Simulation summary

Within r2SCAN, the Va(Pd) (q = 0) defect in Pd₃Cu in #139 is found to have a change in net spin moment caused by a single vacancy of -1.92 μB.
The Va(Ga) (q = 0) defect in LaGaSe₂ in #6 was studied in r2SCAN, where its change in net spin moment caused by a single vacancy equals 0.00 μB.
The Va(Se) (q = 0) defect in ordered ZnSe₀.₂₅S₀.₇₅ in #160 was studied in HSE06, where its change in net spin moment caused by a single vacancy equals 0.00 μB.
Within r2SCAN+rVV10, the Va(Ag) (q = 0) defect in AgAsSe in #62 is found to have a change in net spin moment caused by a single vacancy of 0.00 μB.
A neutral Ag vacancy in Ag2GeTeS2 in Cc was studied in r2SCAN+rVV10, where its change in net spin moment caused by a single vacancy equals 0.00 μB.
The Va(Te) (q = 0) defect in NaCuTe in #129 was studied in r2SCAN+rVV10, where its change in net spin moment caused by a single vacancy equals 0.00 μB.
Within r2SCAN+rVV10, the Va(Ag) (q = 0) defect in Nd₂AgSe in #63 (remark: 4f moments left out) is found to have a change in net spin moment caused by a single vacancy of 0.00 μB.
The Va(Nb) (q = 0) defect in Nb₅Ga₃ in #140 was studied in r2SCAN, where its change in net spin moment caused by a single vacancy equals 0.00 μB.
A neutral Ta vacancy in LuTaRu2 in Fm-3m was studied in r2SCAN, where its change in net spin moment caused by a single vacancy equals 0.00 μB.
The Va(O) (q = 0) defect in NaAgO in #139 was studied in r2SCAN, where its change in net spin moment caused by a single vacancy equals 0.00 μB.
Within r2SCAN+rVV10, a neutral Se vacancy in defect chalcopyrite HgGa2Se4 in I-4 is found to have a change in net spin moment caused by a single vacancy of 0.00 μB.
The Va(Al) (q = 0) defect in ordered Ga₀.₅Al₀.₅N in #33 was studied in r2SCAN, where its change in net spin moment caused by a single vacancy equals 3 μB.
Within r2SCAN, the Va(S) (q = 0) defect in perovskite CaHfS₃ is found to have a change in net spin moment caused by a single vacancy of 0.00 μB.
The Va(Se) (q = 0) defect in Tl₃ErSe₃ in #11 was studied in r2SCAN (remark: 4f moments left out), where its change in net spin moment caused by a single vacancy equals 0.00 μB.
The Va(N) (q = 0) defect in ThHfZr₂N₄ in #160 was studied in r2SCAN, where its change in net spin moment caused by a single vacancy equals 0.00 μB.
Within r2SCAN, the Va(O) (q = 0) defect in BaZnO₂ in #152 is found to have a change in net spin moment caused by a single vacancy of 0.00 μB.
The Va(O) (q = 0) defect in Cu₂Ta₄O₁₁ in #15 was studied in r2SCAN, where its change in net spin moment caused by a single vacancy equals 0.00 μB.
The Va(Si) (q = 0) defect in V₂SiO₄ in #62 was studied in r2SCAN+U, where its change in net spin moment caused by a single vacancy equals 2 μB.
The Va(N) (q = 0) defect in V₂GeN in #194 was studied in r2SCAN, where its change in net spin moment caused by a single vacancy equals 0.00 μB.
The Va(Ag) (q = 0) defect in AgCdAlTe₃ in #8 was studied in r2SCAN+rVV10, where its change in net spin moment caused by a single vacancy equals 0.00 μB.
The Va(S) (q = 0) defect in Ag₂HgS₂ in #12 was studied in r2SCAN+rVV10, where its change in net spin moment caused by a single vacancy equals 0.00 μB.
The Va(O) (q = 0) defect in Mg₃TeO₆ in #148 was studied in r2SCAN+rVV10, where its change in net spin moment caused by a single vacancy equals 0.00 μB.
The Va(Te) (q = 0) defect in Ca₅Sb₂Te₂ in #12 was studied in r2SCAN+rVV10, where its change in net spin moment caused by a single vacancy equals 2 μB.
Within r2SCAN, the Va(N) (q = 0) defect in ordered Sc₂.₅In₀.₅N₂ in #166 is found to have a change in net spin moment caused by a single vacancy of 0.00 μB.